Simulation summary

* PtCo2Cr (P4/mmm): r2SCAN Fermi-level DOS including spin-orbit effects 0.66 per eV per atom, E_coh (SOC) 4.55 eV per atom
* V4SiSb2 (I4/mcm): r2SCAN Fermi-level DOS including spin-orbit effects 0.63 per eV per atom
* AgPd3Zr6Hf2 (P4/mmm): r2SCAN Fermi-level DOS including spin-orbit effects 0.58 per eV per atom
* Ba6PS2At3 (C2/m): r²SCAN+rVV10 Fermi-level DOS including spin-orbit effects 0.46 per eV per atom
* Au2Na2Si (C2/c): r2SCAN Fermi-level DOS including spin-orbit effects 0.26 per eV per atom
* Sn4Ni2La3 (C2/m): r2SCAN Fermi-level DOS including spin-orbit effects 0.68 per eV per atom
* Al4Ir2RhLa (R-3m): r2SCAN Fermi-level DOS including spin-orbit effects 0.36 per eV per atom, E_coh (SOC) 5.47 eV per atom
* TaSnBa2O6 (I4/m): r2SCAN Fermi-level DOS including spin-orbit effects 0.21 per eV per atom
* Sn6Mg5Ca (Immm): r2SCAN Fermi-level DOS including spin-orbit effects 0.39 per eV per atom
* Ag5AuZn2 (Pbam): r2SCAN Fermi-level DOS including spin-orbit effects 0.24 per eV per atom
* CuPt4S8 (R-3m): r2SCAN Fermi-level DOS including spin-orbit effects 0.18 per eV per atom, E_coh (SOC) 4.05 eV per atom
* Pt2RhW (I-4m2): r2SCAN Fermi-level DOS including spin-orbit effects 0.68 per eV per atom, E_coh (SOC) 6.05 eV per atom